DFT results

* Al1 As1 Bi1 In1 (#25): DFT-r2SCAN calculated electronic band gap 0.0 eV
* C1 N2 Ta4 (#119): PET-OMat-S (machine-learned potential) cell volume per atom 12 Å³ per atom